DFT results

Calculations on MgZn7S7Se (P3m1) (on the lattice of CdZn7S7Se) with r2SCAN yield an average nearest-neighbor distance of 2.363 Å and a Mg-site bond length averaged over the 4 nearest neighbours of 2.478 Å.
With PBEsol, we obtain for zircon lutetium orthovanadate (+2.4% uniaxial strain along [001], other dimensions held) an ε$_s$ of 14.
Calculations on Ti2AlN (R3m) with PBEsol+DMFT yield a max. long-lived d moment (PM state) of 0.099 μ_B, a largest unscreened (instantaneous) d-shell local moment of 1.560 μ_B and a quasi-particle mass in units of the bare band mass of 1.164.
Calculations on Cd1 O4 Sc2 (#111) with MS2 yield an average electron effective mass of 0.47 m_e.
With WC, we obtain for Ga2 Ge2 In2 Se5 Te1 (#38) a N(E) within ~0.4 eV of E$_F$ of 0.281 states/eV per atom.
Calculations on Bi2 Ge1 K2 Sn1 (#156) with PET-MAD-S 1.6 (machine-learned potential) yield a wavenumber of the lowest-lying optical phonon at the Brillouin zone centre (negative if imaginary) of 29.30 cm⁻¹.
Calculations on cubic boron arsenide (+1% uniaxial strain along [001]) with DSH yield a computed lowest direct bandgap of 4.101 eV. In experiments on unstrained BAs (F-43m), the smallest direct gap is 4.12 eV (298 K, ellipsometry).
With HSE06, we obtain for O6 Ru1 Sr1 Te1 (#149) a magnetic moment per atom of 0.2 μB per atom.